Within r²SCAN, Ir6Zn3ZrAl2 (#71) (+1.5% biaxial strain parallel to (100)) is found to have a DOS near EF (about ±0.4 eV) of 0.224 states/eV per atom, an E_strain of 7.938 meV atom⁻¹ and an average in-plane normal stress (+ tensile, − compressive) of 5.739 GPa. Cs2Mg2CuAgSe4 (#12) was studied in HSE06, where its average bond length from Cu to its 2 closest atoms equals 2.279 angstrom and its average bond length from Ag to its 2 closest atoms equals 2.493 angstrom.